{"formula": "AlN", "sg": "F4̄3m", "case": "substitutional Zn on the Al site at the (111) intrinsic stacking fault, q = -1, with respect to the same defect in the bulk on the polar fault's low-energy side", "xc": "PBEsol on rescaled r²SCAN geometries (VASP)", "remark": "not checked against measurements; uncertain by about 0.02 eV from the potential step across the fault", "segregation energy in a hexagonally stacked layer 0.3 Å from the fault centre towards the cation face [eV]": 0.379, "E_site (hexagonal stacking, 2.2 Å from the fault midplane toward the anion face) [eV]": 0.094, "site energy E_site in cubic (ABC) stacking at a distance of 4.7 Å from the central plane of the fault in the anion-face direction [eV]": -0.003}
{"formula": "Cu", "sg": "Fm3̄m", "case": "lead as a solute on the (111) face, unreconstructed Cu(557), A steps ({100} microfacets), 12.4 Å wide terraces, 1 Pb atom per 7.6 Å of step edge, with respect to Pb replacing a first-layer Cu atom in the middle of the terrace", "xc": "RPBE on rescaled PBEsol geometries", "remark": "not checked against measurements; sensitive to the k-mesh", "substitutional site energy at a step-edge Cu position [eV]": -0.30, "substitutional site energy at a surface-layer Cu position at the step bottom [eV]": 0.38, "site energy as a step-attached adatom (extra Cu atom referenced to the bulk) [eV]": -0.24, "site energy as a terrace adatom (extra Cu atom referenced to the bulk) [eV]": 0.25}
{"formula": "BP", "sg": "F4̄3m", "case": "substitutional Zr solute on the B site at a coherent (111) twin boundary, rotation twin, charge state +1, relative to the same bulk site on the lower-energy side of the polar boundary", "xc": "HSE06 on r²SCAN geometries (VASP)", "remark": "not checked against measurements; uncertain by about 0.005 eV from the potential step across the fault", "E_site (hexagonal stacking, 1.0 Å from the fault midplane toward the anion face) [eV]": 0.245, "site energy ΔE in a cubic stacking environment, 1.6 Å from the centre of the planar defect towards the cation-terminated face [eV]": -0.071}
{"formula": "Ir", "sg": "Fm3̄m", "case": "indium as a solute on the (111) face, referenced to indium replacing a surface-layer iridium atom in the middle of the terrace, one solute per 8.1 Å of step, on unreconstructed vicinal (332) with terraces of width 12.5 Å and close-packed B steps exposing triangular microfacets", "xc": "DFT (PBEsol)", "remark": "not checked against measurements", "substitutional site energy at a step-edge Ir position [eV]": -0.66, "substitutional site energy at a surface-layer Ir position at the step bottom [eV]": 1.41, "site energy as a step-attached adatom (extra Ir atom referenced to the bulk) [eV]": -0.42, "site energy as a terrace adatom (extra Ir atom referenced to the bulk) [eV]": 0.36}
{"formula": "Mo", "sg": "Im3̄m", "case": "platinum as a solute on the (110) face, surface: vicinal (5 4 1̄) (no reconstruction), step-edge direction: [11̄1], terrace width: 11.5 Å, coverage: 1 Pt per 8.1 Å of step, reference: Pt substituted for top-layer Mo at mid-terrace", "xc": "r²SCAN+rVV10 on rescaled PBEsol geometries", "remark": "not checked against measurements", "substitutional site energy at a step-edge Mo position [eV]": -0.25, "substitutional site energy at a surface-layer Mo position at the step bottom [eV]": 0.58, "site energy as a step-attached adatom (extra Mo atom referenced to the bulk) [eV]": 0.05, "site energy as a terrace adatom (extra Mo atom referenced to the bulk) [eV]": 0.43}
{"formula": "Ru", "sg": "P63/mmc", "case": "solute Co on the (0001) surface, unreconstructed, with the B step (close-packed, with a triangular microfacet), on the vicinal (01-19) surface with terraces 10.5 Å wide on average, between A and B steps in turn, one Co per 8.1 Å of step, relative to Co in place of a top-layer Ru atom in the terrace's middle", "xc": "LDA on rescaled PBEsol geometries", "remark": "not checked against measurements", "substitutional site energy at a step-edge Ru position [eV]": -0.16, "substitutional site energy at a surface-layer Ru position at the step bottom [eV]": 0.17, "site energy as a terrace adatom (extra Ru atom referenced to the bulk) [eV]": 1.09}
{"formula": "Al3Sc", "sg": "Pm-3m", "case": "Pd on Sc's site at the antiphase boundary on (111), with a shift of 1/2[1-10], relative to its site in the bulk", "xc": "RPBE on rescaled r²SCAN geometries (VASP)", "remark": "not checked against measurements; the reference site may not be converged; a lower structure may be missing", "E_site at d = 1.2 Å from the fault center (neighbors: 11 Al, 1 Sc) [eV]": -0.559, "site energy at 3.5 Å from the fault center with 12 Al neighbors [eV]": -0.113}
{"formula": "BAs", "sg": "F4̄3m", "case": "Cu interstitial at the (111) coherent twin boundary, rotational twin, net charge +1, vs. its bulk ground-state site on whichever side of the polar twin plane is lower in energy", "xc": "r²SCAN (VASP)", "remark": "not checked against measurements; uncertain by about 0.005 eV from the potential step across the fault", "site energy at 0.6 Å from the fault center toward the anion face, next to 3 B [eV]": 0.142, "site energy at 2.5 Å from the fault center toward the cation face, next to 4 B [eV]": 0.004, "E_site (2.5 Å from the fault midplane toward the anion face, neighbors: 4 As + 6 B) [eV]": 1.136, "site energy at 3.1 Å from the fault center toward the cation face, next to 4 As and 6 B [eV]": 1.140, "site energy at 3.1 Å from the fault center toward the anion face, next to 4 B [eV]": -0.008, "site energy at 5.2 Å from the fault center toward the cation face, next to 4 B [eV]": 0.030}